Q: What does r²SCAN + spin-orbit coupling give for AgAsSe₂ [R-3m] (remark: The undoped crystal's own electrons and holes change the coefficient by 10 μV/K or more up to 10¹⁹ per cm³ at 300 K, up to 10²⁰ at 600 K and up to 10²⁰ at 900 K, and the second set's often at heavier doping and lower temperature too. Those values, of which some even have their sign reversed, hang on the gap, and on giving electrons and holes the same relaxation time. r2SCAN usually makes a gap too narrow. HSE06 gives these bands a gap of 0.36 eV)?
A: The undoped Seebeck coefficient (300 K) is -39 μV/K, the undoped Seebeck coefficient (600 K) is -20 μV/K and the undoped Seebeck coefficient (900 K) is -21 μV/K.